Calculated properties

r²SCAN run on wolframite-type zinc molybdate finished: lowest optical-branch frequency at the BZ center (negative for an imaginary mode) = 90.64 cm-1
HSE06 run on MgPd₅As [P4/mmm, No. 123] finished: computed Eg = 0.0 eV